compound & space group & case & theory & result \\
\hline
MgMnF6 & Fm-3m & spins parallel & PBEsol+U & net spin moment 0.38 Bohr magnetons per atom \\
Ca2BiNbO6 & C2/m & -3% uniaxial strain along [010] & GLLB-SC & direction-averaged hole mass m$_{h}$ (harmonic mean) 0.627 mₑ \\